Hf5Fe4Co (P4/mmm)
functional: DFT-r2SCAN
Fermi-level density of states g(EF) in the presence of SOC: 0.38 per eV per atom
SOC-corrected cohesive energy: 5.51 eV atom⁻¹

BaAuSn (Imm2)
functional: DFT-r2SCAN
Fermi-level density of states g(EF) in the presence of SOC: 0.27 per eV per atom

InSb2Te4 (Cmcm)
functional: r2SCAN+rVV10
Fermi-level density of states g(EF) in the presence of SOC: 0.40 per eV per atom

TaNb5Mo4 (P4/mmm)
functional: DFT-r2SCAN
Fermi-level density of states g(EF) in the presence of SOC: 0.75 per eV per atom

Fr3Cu2Cl8 (C2/m)
functional: r2SCAN+rVV10
Fermi-level density of states g(EF) in the presence of SOC: 0.22 per eV per atom

SrIrIn3Ga (Pmma)
functional: DFT-r2SCAN
Fermi-level density of states g(EF) in the presence of SOC: 0.20 per eV per atom

Ti2TaAlC2 (P63/mmc)
functional: DFT-r2SCAN
Fermi-level density of states g(EF) in the presence of SOC: 0.37 per eV per atom
SOC-corrected cohesive energy: 6.78 eV atom⁻¹

MnRh2Ir (P4/mmm)
functional: DFT-r2SCAN
Fermi-level density of states g(EF) in the presence of SOC: 0.92 per eV per atom
SOC-corrected cohesive energy: 5.26 eV atom⁻¹